compound & symmetry & system & theory & remark & result \\
\hline
Cr3Pt5 & P4/mmm & - & DFT-PBEsol & doubtful: it relaxed to a cell whose proportions differ from the given one's by over 8% & mean atomic volume 13.6 Å³/atom \\
NaErTe2 & R-3m & - & DFT (r2SCAN) & - & B_0 32 GPa \\
TaWMo2Co12 & P-6m2 & -2% biaxial strain in the (0001) plane & DFT (r2SCAN) & - & cell length a 4.973 Å; c 8.324 Å; ρ 11.77 g/cm3; mean nearest-neighbour (NN) spacing 2.434 Å; distance from tungsten to the closest atom in its first coordination shell 2.487 Å; maximum distance from W to its first-shell neighbors 2.530 Å \\
Sc4AlInSi4 & P4/m & +4.5% shear strain between [110] and [001] & DFT-PBEsol & - & R at 589 nm 52.94 %; n(589 nm) 3.998; imaginary refractive index (589 nm) 3.000; n(193 nm) 1.448; imaginary refractive index (193 nm) 2.661 \\
Gd4Fe3ReSi4 & I-42m & - & PET-OMat-S (machine-learned potential) & - & B_0 63 GPa \\
tetraphosphorus triselenide & R-3m & - & vdW-DF & - & mean density of states in a window of roughly ±0.2 eV centred on E_F 0.032 states/eV per atom \\
1T-palladium diselenide & - & +2.4% uniaxial strain along [0001], other dimensions held & DFT (r2SCAN) & - & mean density of states in a window of roughly ±0.2 eV centred on E_F 0.366 states/eV per atom; ⟨v_F⟩ 4.630 10⁵ m/s; elastic strain energy 1.378 meV atom⁻¹; applied uniaxial stress (σ > 0 for tension) 0.753 GPa \\
CaAuCd3 & I4mm & - & DFT-PBEsol & - & ΔH_f -0.34 eV/atom \\
C8H8O2Te2 & P-1 & at 3 GPa & r2SCAN+D3(BJ) & - & mean atomic volume 9.8 Å³/atom \\
Na2CdBr4 & Cmmm & -2.25% uniaxial strain along [001] & hybrid DFT (HSE06) & - & absorption edge at α = 10 μm⁻¹ 5.355 eV; R at 589 nm 7.755 %; n(589 nm) 1.772; imaginary refractive index (589 nm) 0.000; n(193 nm) 2.168; imaginary refractive index (193 nm) 0.524 \\
L12 AuCu3 & Pm-3m & +2.4% shear strain between [001] and [110] & DFT (r2SCAN) & - & mean nearest-neighbour (NN) spacing 2.620 Å; distance from copper to the closest atom in its first coordination shell 2.620 Å; maximum distance from Cu to its first-shell neighbors 2.665 Å \\
Mg2CuAlTe4 & I-42m & - & DFT (r2SCAN) & - & elastic stiffness constant C13 37.46 GPa; elastic stiffness constant C33 63.94 GPa; elastic stiffness constant C44 23.31 GPa; ν (Hill average) 0.322; longitudinal sound velocity v_l (polycrystalline) 3.958 km s⁻¹; shear sound speed (polycrystalline) 2.026 km s⁻¹ \\